Simulation summary

[hybrid DFT (HSE06)] FrKCl2 in R-3m: calculated largest eigenvalue gap in the neighborhood of the Fermi level = 5.775 eV, calculated HOMO-LUMO gap = 5.775 eV
[HISS] MgY2Ag in P4/mmm, (110) surface, 10.4 Å film (remark: doubtful: it includes the strain energy of another functional's geometry): surface formation energy = 1.06 J/m2
[TM] manganese tin indium sulfide (MnSnIn4S8) in #160 (remark: not the ground state): electronic DOS in a window of about ±0.4 eV centered on the Fermi energy = 0.294 states/eV per atom, spin polarization near the Fermi level = -50.80 %, maximum local spin moment = 1.532 μ_B
[r2SCAN+SOC] tantalum rhenium silicide (TaReSi) in #157: electronic DOS in a window of about ±0.4 eV centered on the Fermi energy = 0.529 states/eV per atom
[DFT (PBEsol)] β-SrCN2, (10-10) face, 5.7 Å film: calculated electronic band gap = 1.00 eV
[hybrid DFT (HSE06)] NiAuAgIn2 intermetallic in #156, (11-20) face, 6.6 Å film (remark: doubtful: it includes the strain energy of another functional's geometry): surface formation energy = 0.86 J/m2
[r2SCAN+D3(BJ)-ATM] NaBe4As3 in P4/mmm, Hg substituting for Na, 1 in 8: substitution energy = 2.27 eV
[rVV10] strontium iodide (SrI2) in #166, nanosheet, 2 layers: electron effective mass m* = 0.58 m_e
[hybrid DFT (HSE06)] Sc4Hf5ZrCo4 intermetallic in #1: electronic DOS in a window of about ±0.4 eV centered on the Fermi energy = 0.808 states/eV per atom
[SevenNet-0 (machine-learned potential)] Nb3Ta5C2N2 in #156, Nb-site Sb (Sb_Nb) (site 1 of 3), 1 in 12: substitution energy = 2.52 eV
[r2SCAN-L] Zr2B in R3m, neutral Zr vacancy (site 1 of 4), 24-atom cell: electronic DOS in a window of about ±0.4 eV centered on the Fermi energy = 0.803 states/eV per atom
[optB88-vdW] GaAl6Sb7 in R3m, neutral Sb vacancy (site 2 of 7), 42-atom cell, from the pure elements (remark: doubtful: it includes the strain energy of another functional's geometry): formation energy E_f = 3.11 eV
[DFT (r2SCAN)] hexagonal Laves phase Os2Gd, (10-10) face, 4.6 Å film: work function Φ = 3.06 eV
[TASK] tantalum oxide (TaO2) in #88, Ta-site vanadium, 1 in 8 (remark: doubtful: the moment doesn't fit the electron count, so bands are partly filled on this k-mesh): total spin moment m_s of the cell = 3.528 μ_B, maximum local spin moment = 2.570 μ_B
[HSE12s] Pd5PtGeSi2 in #38: calculated electronic band gap = 0.00 eV
[r2SCAN+SOC] Ta2Pd intermetallic in #129, neutral B at an interstitial site (B_i), 24-atom cell, Ta-rich (remark: doubtful: it includes the strain energy of another functional's geometry): formation energy E_f = 0.43 eV
[MS-PBEl] indium aluminum arsenide (In5AlAs6) in #157, neutral As vacancy (V_As) (site 1 of 3), 36-atom cell, from the pure elements (remark: doubtful: it includes the strain energy of another functional's geometry): formation energy E_f = 2.68 eV
[rev-vdW-DF2] RhPoAt in #12, nanosheet, 1 layer: IP = 4.63 eV
[r2SCAN+D3(BJ)] tantalum molybdenum selenide (TaMo3Se8) in #6 (remark: doubtful: the average over energy may be far from the value at the Fermi level itself, and can even change the other way): electronic DOS in a window of about ±0.4 eV centered on the Fermi energy = 0.306 states/eV per atom
[DFT (PBEsol)] Co2PtNiCu4 intermetallic in #156, (11-20) face, 3.8 Å film: work function Φ = 4.79 eV
[DFT (r2SCAN)] hafnium tantalum niobium carbide (HfTa2NbC4) in #160, (11-20) face, 4.8 Å film: surface formation energy = 3.68 J/m2
[AM05] magnesium yttrium copper silicide (Mg3Y3CuSi2) in #189, neutral Cu-on-Y antisite defect (Cu_Y), 27-atom cell, from the pure elements (remark: doubtful: it includes the strain energy of another functional's geometry): formation energy E_f = 3.11 eV
[hybrid DFT (HSE06)] NbNiAl2 intermetallic in #123: electronic DOS in a window of about ±0.4 eV centered on the Fermi energy = 0.286 states/eV per atom
[MS-PBEl] L10 VIr in P4/mmm: electronic DOS in a window of about ±0.2 eV centered on the Fermi energy = 1.043 states/eV per atom, mean magnitude of the group velocity on the Fermi surface = 4.462 10⁵ m/s
[DFT (PBEsol)] gallium aluminum antimonide (GaAlSb2) in #31, (100) face, 8.7 Å film: electron affinity (EA) = 3.92 eV
[DFT (r2SCAN)] hafnium nickel silicide (HfNiSi3) in #65, (100) face, 5.8 Å film: surface formation energy = 1.57 J/m2
[PET-MAD-S 1.6 (machine-learned potential)] YAsTe in #62, (001) face, 6.0 Å film: surface formation energy = 1.10 J/m2
[DFT (r2SCAN)] Bi3Ca3As2PSe3 in #8: formation energy per atom = -1.02 eV atom⁻¹
[optB88-vdW] RhPt2Al3 intermetallic in #123, (110) face, 10.3 Å film (remark: doubtful: it includes the strain energy of another functional's geometry): surface formation energy = 1.42 J/m2
[DFT (PBEsol)] manganese iron silicide (MnFe2Si) in #225, Si-site Nb (Nb_Si), 1 in 8: unit cell dimension a = 5.563 angstrom, mean distance between the dopant and its 8 nearest neighbours = 2.478 angstrom, ΔV_atom/V_atom = 2.354 %
[DFT (PBEsol)] Ti3WRu4 intermetallic in #166, neutral Ru-on-Ti antisite defect (Ru_Ti) (site 2 of 2), 32-atom cell, from the pure elements: formation energy E_f = 1.78 eV
[DFT (r2SCAN)] Ba2GaAl in R3m, neutral Ga vacancy, 28-atom cell, from the pure elements: formation energy E_f = 2.35 eV